Simulation summary

formula, space group, experiment, functional, result
GdHBr, R-3m, -, r²SCAN+rVV10, crystal density 6.33 g/cc; energy above the convex hull of competing phases -49 meV/atom; atomization energy per atom 4.12 eV/atom; electronic density of states at the Fermi level N(EF) 0.11 per eV per atom
SnO, Pca21, "SnO (tetragonal, P4/nmm): density 6.45 g/cm³ (298 K)", optB86b-vdW, crystal density 5.82 g/cc; energy above the convex hull of competing phases 23 meV/atom
RbSnI₃ (rubidium tin triiodide), Pm3̄m, -, r2SCAN meta-GGA, crystal density 4.07 g/cc; energy above the convex hull of competing phases 48 meV/atom; atomization energy per atom 2.54 eV/atom
TaReSi, Ima2, -, r2SCAN meta-GGA, crystal density 14.71 g/cc; energy above the convex hull of competing phases -38 meV/atom; atomization energy per atom 7.27 eV/atom; electronic density of states at the Fermi level N(EF) 0.27 per eV per atom
SrLu₂O₂F₄, P3̄m1, -, r²SCAN+rVV10, crystal density 7.57 g/cc; energy above the convex hull of competing phases 45 meV/atom; atomization energy per atom 6.45 eV/atom
K₃SiTe₃, C2/m, "density 3.36 g/cm³ (monoclinic, directly measured)", r²SCAN+rVV10, crystal density 3.43 g/cc; energy above the convex hull of competing phases -83 meV/atom; atomization energy per atom 3.13 eV/atom
MnBi, P63/mmc, "MnBi (low-temperature phase (LTP), P63/mmc): density 9.013 g/cm³ (calculated from unit cell)", r2SCAN meta-GGA, crystal density 8.90 g/cc; energy above the convex hull of competing phases 42 meV/atom; atomization energy per atom 2.76 eV/atom; electronic density of states at the Fermi level N(EF) 0.27 per eV per atom
MnWO₅, P1̄, -, r²SCAN+U, crystal density 7.22 g/cc; energy above the convex hull of competing phases 68 meV/atom
Fe₂NCl, Pna2₁, -, r²SCAN+rVV10, crystal density 4.36 g/cc; energy above the convex hull of competing phases 189 meV/atom; atomization energy per atom 4.33 eV/atom
Li₂MgIn, Fm3̄m, -, r2SCAN meta-GGA, crystal density 3.42 g/cc; energy above the convex hull of competing phases 19 meV/atom; atomization energy per atom 2.09 eV/atom; electronic density of states at the Fermi level N(EF) 0.29 per eV per atom
CoTiVS₄, Cm, -, r2SCAN meta-GGA, crystal density 4.12 g/cc; energy above the convex hull of competing phases 41 meV/atom; atomization energy per atom 4.86 eV/atom; electronic density of states at the Fermi level N(EF) 0.16 per eV per atom
Pd₂ZnAl, Fm3̄m, -, r2SCAN meta-GGA, crystal density 9.02 g/cc; energy above the convex hull of competing phases 12 meV/atom; atomization energy per atom 4.06 eV/atom; electronic density of states at the Fermi level N(EF) 0.34 per eV per atom